r²SCAN+U run on Co2O5P in C2/c, no. 15 finished: mean Bader basin volume (Co) = 8.5 Å³, mean Bader basin volume (P) = 2.8 Å³, mean Bader basin volume (O) = 13.3 Å³